Compound & System & Method & Remark & Quadrupolar coupling C_Q(²H) [MHz] & Quadrupolar asymmetry \\
\hline
amorphous 2:1:1 indium-gallium-zinc oxide & H atom (of a hydroxyl; nearest O at 0.977 and 2.16 Å; its O has In at 2.20 Å (which has 5 O), Zn at 2.27 Å (4 O), In at 2.49 Å (6 O)) at interstitial H (charge +1; as a hydroxyl; nearest metals Zn at 2.6 Å, In at 2.6 Å, In at 2.6 Å, Zn at 3.0 Å and Ga at 3.0 Å) & LAK on r2SCAN geometries & such values missed their lab check, which had only other elements; a learned potential made the glass & 0.267 & 0.08 \\
In-Zn-O in the amorphous phase (In:Zn at. ratio 5:1) & H atom (of a hydroxyl; nearest O at 1.014 and 1.53 Å; its O has In at 2.13 Å (which has 6 O), In at 2.42 Å (5 O), In at 2.50 Å (6 O), In at 2.62 Å (5 O)) at interstitial H (charge -1; as a hydroxyl; nearest metals In at 2.5 Å, In at 2.6 Å, In at 2.6 Å, In at 2.7 Å and In at 3.0 Å) & LAK on r2SCAN geometries & such values missed their lab check, which had only other elements; a learned potential made the glass; it may ionize in a larger cell; metals trap two of the electrons, and in HSE06 such forms are almost never as stable as charge +1; includes a lasting rearrangement of the glass & 0.151 & 0.04 \\
amorphous 1:1:2 indium-gallium-zinc oxide & H atom (of a hydroxyl; nearest O at 0.969 and 2.32 Å; its O has Ga at 2.04 Å (which has 5 O), Zn at 2.12 Å (4 O), Zn at 2.16 Å (4 O)) at interstitial H (charge -1; as a hydroxyl; nearest metals Ga at 2.3 Å, Zn at 2.4 Å, Zn at 2.5 Å, Zn at 2.5 Å and In at 3.1 Å) & LAK on r2SCAN geometries & such values missed their lab check, which had only other elements; a learned potential made the glass; it may ionize in a larger cell; metals trap two of the electrons, and in HSE06 such forms are almost never as stable as charge +1 & 0.296 & 0.02 \\
amorphous In-Ga-Zn oxide (In:Ga:Zn = 1:3:6) & H atom (of a hydroxyl; nearest O at 0.989 and 1.62 Å; its O has Zn at 1.99 Å (which has 5 O), Zn at 2.00 Å (5 O), Ga at 2.21 Å (5 O)) at interstitial H (charge -1; as a hydroxyl; nearest metals Zn at 2.4 Å, Zn at 2.4 Å, Zn at 2.6 Å, Ga at 2.7 Å and Ga at 2.8 Å) & DFT-r2SCAN & such values missed their lab check, which had only other elements; a learned potential made the glass; metals trap two of the electrons, and in HSE06 such forms are almost never as stable as charge +1; includes a lasting rearrangement of the glass & 0.212 & 0.06 \\
amorphous InGaZnO$_4$ generated with a cooling rate of 270 K/ps & H atom (neighbours Zn at 1.78 Å (which has 3 O), Zn at 1.85 Å (5 O), In at 2.28 Å (5 O); nearest O at 2.83 and 2.92 Å) at an O vacancy holding one H (charge +1; as H on metal; the missing O was bonded to 2 In and 2 Zn; nearest metals Zn at 2.0 Å, Zn at 2.0 Å, In at 2.1 Å, Zn at 3.2 Å and Ga at 3.3 Å) & DFT-r2SCAN & such values missed their lab check, which had only other elements; a learned potential made the glass; includes a lasting rearrangement of the glass & 0.037 & 0.64 \\
amorphous 1:1:4 indium-gallium-zinc oxide & H atom (of a hydroxyl; nearest O at 0.984 and 1.90 Å; its O has Zn at 1.99 Å (which has 4 O), Zn at 2.04 Å (5 O), Zn at 2.14 Å (5 O)) at interstitial H (charge +1; as a hydroxyl; nearest metals Zn at 2.3 Å, Zn at 2.4 Å, Zn at 2.4 Å, Zn at 2.6 Å and Zn at 2.7 Å) & HSE06 on r2SCAN geometries & such values missed their lab check, which had only other elements; a learned potential made the glass; includes a lasting rearrangement of the glass & 0.238 & 0.06 \\
In-Zn-O in the amorphous phase (In:Zn at. ratio 1:1) & H atom (of a hydroxyl; nearest O at 1.065 and 1.36 Å; its O has In at 2.15 Å (which has 6 O), In at 2.24 Å (5 O), In at 2.36 Å (6 O)) at interstitial H (charge +1; as a hydroxyl; nearest metals In at 2.6 Å, In at 2.6 Å, In at 2.7 Å, In at 2.8 Å and In at 2.8 Å) & HSE06 on r2SCAN geometries & such values missed their lab check, which had only other elements; a learned potential made the glass; includes a lasting rearrangement of the glass & 0.086 & 0.03 \\
In-Ga-O in the amorphous phase (In:Ga at. ratio 3:1) & H atom (neighbours In at 1.97 Å (which has 6 O), In at 2.03 Å (5 O), In at 2.08 Å (4 O); nearest O at 2.61 and 2.62 Å) at an O vacancy holding two H (charge 0; as two H on metals; the missing O was bonded to 3 In; nearest metals In at 1.9 Å, In at 2.1 Å, In at 2.1 Å, In at 3.7 Å and In at 3.7 Å) & LAK on r2SCAN geometries & such values missed their lab check, which had only other elements; a learned potential made the glass & -0.038 & 0.23 \\